First-principles data

At the PBE0 level, C2H2N2S (space group No. 62) (at a pressure of 2 GPa) shows a calculated bandgap of 3.84 eV. At the GGA-PBEsol level, hexagonal zirconium ruthenium phosphide (+0.5% (11-20) biaxial strain) shows an E_strain of 0.895 meV atom⁻¹ and a mean in-plane stress (negative in compression) of 1.906 GPa.